{"compound": "Al2VO5", "space_group": "Cmcm", "system": "double counting: following, kelvin: 600, wavelength: 633", "method": "PBEsol+DMFT at 600 K with a U on the anions, paramagnetic, at long wavelengths", "n(ω→0) from DMFT": 1.92}
{"compound": "MnTaO4", "space_group": "P-1", "system": "double counting: following, kelvin: 600, wavelength: 633", "method": "r2SCAN+DMFT at 600 K with no U on the anions, paramagnetic, at long wavelengths", "n(ω→0) from DMFT": 2.33}